Crystal & Space group & Case & Method & Remark & Quadrupole interaction constant eQV_zz/h for zirconium-91 [MHz] \\
\hline
HfZrO4 & Pc & Sc on Hf's site next to W on Hf's site, polar orthorhombic phase, Hf and Zr in alternate (001) planes, charge 0, spin 1/2, about C1 symmetry, nucleus: Zr with 7 O at 2.03 to 2.27 Å, 3.41 Å from the atom with the most spin & r2SCAN on HSE06 geometries & not checked against measurements & -24.8 \\
monoclinic zirconium dioxide & - & defect pair of a Si-on-Zr substitution and a Sr-on-Zr substitution, charge -1, spin 1/2, about C1 symmetry, nucleus: Zr with 7 O at 2.07 to 2.28 Å, 2.17 Å from the atom with the most spin & DD-PBE0 on HSE06 geometries & this charge is never the stable one; the sign means little, as η is near 1 & 11.8 \\